MoNi$_{9}$As$_{2}$ (molybdenum nickel arsenide) (P4/mmm) by r²SCAN+rVV10 => calculated band-gap energy 0.00 eV